{"compound": "TiV5Ir2", "space_group": "P-4m2, no. 115", "method": "r2SCAN meta-GGA", "real permittivity ε′ at 633 nm": -8.3, "imaginary relative permittivity (2nk) at 633 nm": 40}